Calculated properties

We ran r2SCAN meta-GGA on titanium in copper and found that its change in stacking fault energy per unit solute concentration is 0.781 mJ/m² per at.%, its SFE of the pure metal is 51.1 mJ/m² and its misfit volume ΔV is 5.16 Å3. When polar orthorhombic hafnia-type ZrO2(110) with a Ru(0001) overlayer is calculated with r2SCAN+rVV10 with HSE06 band edges, the electron injection barrier is 2.30 eV. We ran r2SCAN+rVV10 on SnS2(0001) on Al5C3N(0001) and found that its W_sep is 0.463 J/m^2, its minimum distance across the interface d_min is 2.59 angstrom and its interface dipole is 1.35 eV. When the CaS(100)/SrS2(001) interface, coincidence cell 2 is calculated with r2SCAN+rVV10 with HSE06 band edges, the band offset VBM(CaS) − VBM(SrS2) is 0.201 eV and the band offset CBM(CaS) − CBM(SrS2) is 1.22 eV. We ran r2SCAN+rVV10 on PaN(100) on Ni2B(211) and found that its W_sep is 3.65 J/m^2, its minimum distance across the interface d_min is 2.04 angstrom and its contact potential is -2.72 eV. When Ge-doped Cu at 500 K is calculated with r2SCAN meta-GGA, the ΔG_seg (bulk → GB) is -0.398 eV, the segregation energy at the most favourable site is -0.565 eV and the misfit volume ΔV is 3.68 Å3. We ran r2SCAN+rVV10 with HSE06 band edges on the RbHoO2(10-14)/Cu2O(110) interface, coincidence cell 2 (remark: 4f levels left out) and found that its band offset VBM(RbHoO2) − VBM(Cu2O) is -1.34 eV and its band offset CBM(RbHoO2) − CBM(Cu2O) is 1.77 eV. When the rhombohedral CuAlO2(01-12)/PbS(100) interface is calculated with r2SCAN+rVV10 with HSE06 band edges, the band offset VBM(CuAlO2) − VBM(PbS) is -0.817 eV and the band offset CBM(CuAlO2) − CBM(PbS) is 2.24 eV. We ran r2SCAN+rVV10 with HSE06 band edges on the PrSF(001)/LaSF(001) interface, coincidence cell 2 (remark: 4f levels left out) and found that its band offset VBM(PrSF) − VBM(LaSF) is 0.240 eV and its band offset CBM(PrSF) − CBM(LaSF) is -0.0363 eV. We ran r2SCAN+rVV10 on Pb(111) on InS(101) (remark: this method failed a lab check: work of separation) and found that its W_sep is 0.669 J/m^2. We ran r2SCAN+rVV10 on Ti2GaN(0001) on La2O2S(0001) (remark: this method failed a lab check: work of separation) and found that its W_sep is 2.24 J/m^2. When the CsH(110)/LaYO3(001) interface is calculated with r2SCAN+rVV10 with HSE06 band edges, the band offset VBM(CsH) − VBM(LaYO3) is 0.496 eV and the band offset CBM(CsH) − CBM(LaYO3) is -2.64 eV. When R3m BaTiO3(11-20) on I4/mmm Bi2O2Se(103) is calculated with r2SCAN+rVV10 with HSE06 band edges, the band offset VBM(BaTiO3) − VBM(Bi2O2Se) is -1.82 eV and the band offset CBM(BaTiO3) − CBM(Bi2O2Se) is 0.902 eV. We ran r2SCAN+rVV10 with HSE06 band edges on Pm-3m Pd3Sn(100) on Pmna PdP2O6(210) (remark: this method failed a lab check: a barrier's change between two metals on one substrate) and found that its electron injection barrier is 2.20 eV and its hole injection barrier is 1.76 eV. We ran r2SCAN+rVV10 on ZrSi2(010) on InSiTe3(0001) (remark: this method failed a lab check: work of separation) and found that its W_sep is 1.38 J/m^2. When WSe2(0001) on K2SO4(100) is calculated with r2SCAN+rVV10, the W_sep is 0.188 J/m^2, the minimum distance across the interface d_min is 3.32 angstrom and the interface dipole is 0.288 eV. We ran r2SCAN+rVV10 with HSE06 band edges on a V3Ge(110) contact on BeO(11-20) (remark: this method failed a lab check: a barrier's change between two metals on one substrate) and found that its electron injection barrier is 4.63 eV and its hole injection barrier is 4.97 eV. We ran r2SCAN+rVV10 with HSE06 band edges on the ZrSe3(001)/Bi2GeTe4(0001) interface and found that its band offset VBM(ZrSe3) − VBM(Bi2GeTe4) is -0.553 eV and its band offset CBM(ZrSe3) − CBM(Bi2GeTe4) is 0.0502 eV. We ran r2SCAN+rVV10 on K2PtS2(001) on SnO2(100) and found that its W_sep is 0.690 J/m^2, its minimum distance across the interface d_min is 2.60 angstrom and its interface dipole is -3.64 eV. When ScTi9N9 (space group P-1, no. 2) is calculated with r2SCAN meta-GGA, the density is 5.19 g/cc, the signed distance to the hull of all other phases (positive above) is 18 meV/atom, the E_coh per atom is 6.60 eV per atom and the Fermi-level density of states is 0.40 per eV per atom. We ran r2SCAN+rVV10 with HSE06 band edges on the KrF2(101)/CaO(100) interface and found that its band offset VBM(KrF2) − VBM(CaO) is -1.49 eV and its band offset CBM(KrF2) − CBM(CaO) is -2.16 eV. We ran r2SCAN+rVV10 with HSE06 band edges on the GaS(0001)/AuI(001) interface and found that its band offset VBM(GaS) − VBM(AuI) is -0.866 eV and its band offset CBM(GaS) − CBM(AuI) is -0.690 eV. We ran r2SCAN+rVV10 with HSE06 band edges on the Li2Te(110)/SnO2(100) interface and found that its band offset VBM(Li2Te) − VBM(SnO2) is 2.31 eV and its band offset CBM(Li2Te) − CBM(SnO2) is 2.38 eV. When a Pt(100) contact on BaHfN2(001) is calculated with r2SCAN+rVV10 with HSE06 band edges (remark: this method failed a lab check: a barrier's change between two metals on one substrate), the electron injection barrier is 0.821 eV and the hole injection barrier is 1.32 eV.